Calculated properties

With HISS, we obtain for Al2V2O7 [C2/c, monoclinic] a largest spin moment on one atom of 0.813 μB. With r2SCAN+rVV10, we obtain for the (11-20) surface of La2Ni3Ge [P-6m2] (6.1 Å film) a density of states within about 0.2 eV of the Fermi level of 1.100 states/eV per atom. Calculations on Hf2TiSi2 [P4/mbm, tetragonal] with HISS yield a calculated band gap of 0.00 eV. With HSE06+D3(BJ), we obtain for Ta5Te2 [I4/mmm, tetragonal] a density of states within about 0.2 eV of the Fermi level of 0.443 states/eV per atom. With HSE06, we obtain for BaMg2Au [R3m] (remark: doubtful: it includes the strain energy of another functional's geometry) a formation energy of -0.39 eV/atom. With LDA, we obtain for a neutral Ti self-interstitial (Ti_i) in HfTiNi2Ge4 [P4mm, tetragonal] (supercell size: 32 atoms) a density of states within about 0.4 eV of the Fermi level of 0.652 states/eV per atom. Calculations on Ni incorporated on the W sublattice (Ni_W) in HfWSi [Pnma, orthorhombic] (substituted fraction x = 1/8) with r²SCAN yield a density of states within about 0.4 eV of the Fermi level of 0.393 states/eV per atom. With GGA-PBEsol, we obtain for a neutral B-site vacancy (V_B) in LuIr3B2 [P6/mmm, hexagonal] (vs. pure elements, 36 atoms/cell) a formation energy of 0.76 eV. Calculations on the (010) surface of Ti3MoCo2Si3 [Amm2] (5.4 Å film) with r²SCAN yield a magnetic moment of 0.30 μB/atom. With r²SCAN, we obtain for BeZnSiGeAs4 [I-4, tetragonal] an electron effective mass of 0.32 m_e. Calculations on TlAlPo2(101) [I4/mcm, tetragonal] (thickness t = 8.1 Å) with GGA-PBEsol yield an ionization potential of 4.68 eV. Calculations on an isolated sheet of TaWSe4 [Pmma, orthorhombic] (2L) with HSE06 yield a density of states within about 0.2 eV of the Fermi level of 0.360 states/eV per atom.